Calculated properties

crystal, method, result
NiSi2/InGaP2(001) interface, DFT (r2SCAN), interfacial energy γ 0.262 J/m²
"hexagonal MoSe2(0001)/hexagonal CdSe(0001)B, lattice match 2", r2SCAN+rVV10 with HSE06 band edges, VBM of MoSe2 relative to CdSe -0.0603 eV; CBM of MoSe2 relative to CdSe -0.116 eV
vertical WSSe/CdPSe3 heterostructure of monolayers, r2SCAN+rVV10, binding energy per unit area 15.1 meV/Å²; d_interlayer 3.55 angstrom; interface dipole energy 0.00592 eV
tetragonal TaP(101)/tetragonal LuPO4(100) stack, r2SCAN+rVV10, shortest interfacial contact distance 2.17 angstrom; interface dipole potential 0.516 eV